Simulation summary

ZrVW₂ in P4/mmm, in the NbVW₂ lattice | SevenNet-l3i5 (machine-learned potential) (remark: without LO-TO splitting) | highest-frequency Γ mode without LO–TO splitting 256 1/cm
NbRu₄Zn₂Ge in P4/mmm | PBEsol (remark: without LO-TO splitting) | highest-frequency Γ mode without LO–TO splitting 263 1/cm
In₂Al₅P₃Bi₄ in R3m, in the In₂Al₅P₃Sb₄ lattice | r2SCAN (remark: without LO-TO splitting) | highest-frequency Γ mode without LO–TO splitting 443 1/cm
ordered Sn₀.₁Ge₀.₃Si₀.₆ in Imm2, under biaxial strain of +3% in the (100) plane, other dimensions fixed | PET-MAD-S 1.6 (machine-learned potential) (remark: without LO-TO splitting) | highest-frequency Γ mode without LO–TO splitting 454 1/cm
Ca₃CuAl₃Sn₂ in P6̄2m | PBEsol (remark: without LO-TO splitting) | highest-frequency Γ mode without LO–TO splitting 301 1/cm
Y₂ScAlN₄ in Pmmm | vdW-DF3-opt2 (remark: without LO-TO splitting) | highest-frequency Γ mode without LO–TO splitting 659 1/cm
SrCaCo₄Ge₄ in Cmmm | PET-OMat-S (machine-learned potential) (remark: without LO-TO splitting) | highest-frequency Γ mode without LO–TO splitting 284 1/cm
Rb₂Cs₂ThO₄ in C2/m | PBEsol (remark: without LO-TO splitting) | highest-frequency Γ mode without LO–TO splitting 495 1/cm
MgCd2ZnS4 in R3m | PBEsol (remark: without LO-TO splitting) | highest-frequency Γ mode without LO–TO splitting 371 1/cm
Rb₄RuO₄ in C2/m | r2SCAN (remark: without LO-TO splitting) | highest-frequency Γ mode without LO–TO splitting 691 1/cm
Co2NiZnN in P4/mmm | r2SCAN (remark: without LO-TO splitting) | highest-frequency Γ mode without LO–TO splitting 651 1/cm
MgCdSTe in P3m1 | r2SCAN (remark: without LO-TO splitting) | highest-frequency Γ mode without LO–TO splitting 345 1/cm
PbCdSnS₃ in P3m1, (0001) biaxial strain, ε = +0.75% | SevenNet-0 (machine-learned potential) (remark: without LO-TO splitting) | highest-frequency Γ mode without LO–TO splitting 243 1/cm
TaMoW₈ in P1̄ | PET-MAD-S 1.6 (machine-learned potential) (remark: without LO-TO splitting) | highest-frequency Γ mode without LO–TO splitting 224 1/cm
InGaNAs in R3m, (0001) biaxial strain, ε = -2% | MACE-MPA-0 (machine-learned potential) (remark: without LO-TO splitting) | highest-frequency Γ mode without LO–TO splitting 458 1/cm
Ta₂Nb₃CN₄ in P6̄m2 | PET-OMat-S (machine-learned potential) (remark: without LO-TO splitting) | highest-frequency Γ mode without LO–TO splitting 662 1/cm